Compound; Symmetry; Theory; Calculated min. direct gap [eV]
orthorhombic ZrAgScSe4; Imma; optB88-vdW; 0.211